Simulation summary

Compound & Space group & Method & Remark & Result \\
\hline
monoclinic TiSn$_3$S$_3$Se$_5$ & Pm, #6 & DFT-PBE & doubtful: it includes the strain energy of another functional's geometry & ΔE$_f$ -0.51 eV/atom \\
orthorhombic SnSiO$_4$ & Cmmm, #65 & DFT-PBEsol & - & maximum first-shell bond length around silicon 1.866 Å \\